We ran MACE-MPA-0 (machine-learned potential) on a neutral Ir-on-Ta antisite in TaMnIrRh (I-4m2) (32-atom cell, from the pure elements) and found that its formation energy is 1.21 eV. We ran MACE-MPA-0 (machine-learned potential) on a neutral Al-on-Y antisite in MgYScAl (F-43m) (32-atom cell, from the pure elements) and found that its formation energy is 0.93 eV. When a neutral Zn vacancy (site 3 of 8) in Zn8S5SeTe2 (P3m1) (48-atom cell, from the pure elements) is calculated with DFT-PBEsol, the formation energy is 2.78 eV. When a neutral Sb vacancy defect (3-fold site) in a sheet of ScBiSb2Se6 (20-atom host supercell, chemical potentials taken from the elemental phases) is calculated with PET-OMAD-S (machine-learned potential), the formation energy is 2.34 eV. When a neutral Pt-on-Co antisite in CoPt6Sn (P4/mmm) (32-atom cell, from the pure elements) is calculated with MACE-MPA-0 (machine-learned potential), the formation energy is 0.24 eV. When a neutral Nb vacancy defect in NbSeBr3 (P2/c) (40-atom host supercell, chemical potentials taken from the elemental phases) is calculated with r²SCAN+D3(BJ), the formation energy is 4.61 eV. When a neutral P vacancy defect (site 1 of 6) in InAl3B2P6 (P1) (24-atom host supercell, chemical potentials taken from the elemental phases) is calculated with r²SCAN+rVV10, the formation energy is 3.86 eV. We ran DFT-r2SCAN on neutral antisite Au on the Al sublattice in Hf3PdNiAuAl3 (P3) (27-atom host supercell, chemical potentials taken from the elemental phases) and found that its formation energy is 0.44 eV. When a neutral Ga vacancy defect (next to 1 Ga and 3 P) in Ga3P2As (C2/m) (36-atom host supercell, chemical potentials taken from the elemental phases) is calculated with MS0 (remark: doubtful: it includes the strain energy of another functional's geometry), the formation energy is 3.18 eV. We ran DFT-r2SCAN on a neutral Sc vacancy defect in Sc4FeRh3 (I4/mmm) (32-atom host supercell, chemical potentials taken from the elemental phases) (remark: doubtful: the cells may be in different spin or electronic states, so their differences needn't come from the stated change) and found that its formation energy is 3.13 eV. We ran SevenNet-0 (machine-learned potential) on a neutral Zr vacancy defect in Zr6NO (P-31c) (32-atom host supercell, chemical potentials taken from the elemental phases) and found that its formation energy is 2.06 eV. When a neutral Ga interstitial in In7GaTe8 (C2) (32-atom cell, from the pure elements) is calculated with MACE-MPA-0 (machine-learned potential), the formation energy is 0.48 eV.